## wurtzite GaN, complex formed by a phosphorus substitutional on nitrogen and an iron substitutional on gallium, charge +1, spin 2, about C3v symmetry, nucleus: Ga with 4 N at 1.92 to 1.98 Å, 2.91 Å from the atom with the most spin, mean of 3 alike
HSE06 results
remark: may be spin-contaminated; the isotropic part lacks core polarization
isotropic ⁶⁹Ga hyperfine coupling a: 7.07 MHz
axial ⁶⁹Ga hyperfine coupling b (A∥ = a + 2b): 0.81 MHz